crystal & system & functional & remark & Maxwellian electron-impact ionization rate coefficient at T$_e$ = 2 eV [m³/s] & Maxwellian electron-impact ionization rate coefficient at T$_e$ = 3 eV [m³/s] & Maxwellian electron-impact ionization rate coefficient at T$_e$ = 5 eV [m³/s] & Maxwellian electron-impact ionization rate coefficient at T$_e$ = 10 eV [m³/s] \\
\hline
gaseous HfCl & name: hafnium monochloride & binary-encounter-Bethe (BEB) theory on Hartree-Fock orbitals with an ωB97M-V threshold & not checked against measurements; its ionization threshold is unsure; Hartree-Fock's electronic state may differ from DFT's & 1.3e-15 & 6.1e-15 & 2.5e-14 & 9.1e-14 \\
gaseous RuH2(PF3)3 & name: dihydridotris(trifluorophosphine)ruthenium & binary-encounter-Bethe (BEB) theory on Hartree-Fock orbitals with an ωB97M-V threshold & not checked against measurements; Hartree-Fock's electronic state may differ from DFT's & 2e-16 & 1.8e-15 & 1.4e-14 & 9.3e-14 \\